Calculated properties

Task: estimate the r²SCAN result for Nb2SbO7F (space group Cmmm).
Answer: average volume per atom 12 Å3/atom